{"compound": "single interstitial Sn atom in a-W64B20N16", "system": "relaxed from the largest voids, site-averaged", "method": "r²SCAN", "remark": "this method missed its lab check; a learned potential made the glass; a lower path may be missing; other atoms move most in some hops; single hops understate the barrier to diffusion", "minimum migration energy for one hop [eV]": 3.34}